Calculated properties

Compound  Symmetry  Method  Result
As4Ni4TiZr2  Pm, #6  r²SCAN  elastic constant (C11) 224 GPa; elastic constant (C12) 99.5 GPa; elastic constant (C13) 93.8 GPa; elastic constant (C22) 231 GPa; elastic constant (C23) 106 GPa; elastic constant (C33) 267 GPa
Y2MgIr4Ge3  P-4m2  r²SCAN  interband ε2 (3 eV) 13; interband ε2 (5 eV) 6.8
Ti2TaNb2B6  Cmmm  r²SCAN  electrons per atom (filled shells, B 2p) 2.5; band centre from the Fermi level (filled shells, B 2p) -4.54 eV
AgGa4Y2Zn3  P-4m2, #115  r²SCAN  formation energy -0.47 eV per atom
Ca2Rh3Si5  C2/c, #15  r²SCAN  colour CIELAB (L*) 73; colour CIELAB (a*) 1; colour CIELAB (b*) 5; colour CIELAB (C*) 5
Sr3CdBr8  C222  r²SCAN+rVV10  electron density of states mass 0.66 m_e; effective density of conduction states at 300 K 1.3e+19 per cm³; distance to the next conduction band 1.50 eV; hole mass 3.3 m_e; hole density of states mass 6.3 m_e; effective density of valence states at 300 K 3.9e+20 per cm³
AgGa2Sr8  Cm, #8  r²SCAN  site moments (Ga) -0.07 μB
C24H24I2S2Si2  P-1, #2  HSE  calculated least direct gap 1.94 eV; calculated band gap with spin-orbit coupling 1.75 eV; calculated least direct gap with spin-orbit coupling 1.94 eV
DyEr3Li4S8  R-3m, #166  r²SCAN  distance to the next valence band 0.04 eV
KCuPuBr5  C2/c  r²SCAN+rVV10  magnetisation 0.22 T
In4Mg2ScSr  R-3m, #166  r²SCAN  reflectance (450 nm) 58 %; reflectance (550 nm) 62 %; reflectance (633 nm) 57 %; reflectance (650 nm) 57 %
Ni5PdS8  F-43m, #216  r²SCAN  wavelength (dip in reflectance) 480 nm; reflectance (dip in reflectance) 42 %